Computed values

crystal & system & theory & remark & Voronoi atomic spin population ρ [electrons] \\
\hline
beta-silicon nitride & pair made of a P substitutional on Si and a H interstitial defect, charge -1, spin 1/2, about C1 symmetry, nucleus: Si with 4 N at 1.74 to 1.75 Å, 3.0 Å from the atom with the most spin & DD-PBE0 on HSE06 geometries & this charge is never the stable one & 0.008 \\
diamond cubic silicon & pair made of a substitutional Au atom and a substitutional N atom, charge +1, spin 1/2, about C1 symmetry, nucleus: Au with 3 Si at 2.42 to 2.44 Å, part of the defect, 2.42 Å from the atom with the most spin & DD-PBE0 on HSE06 geometries & - & 0.172 \\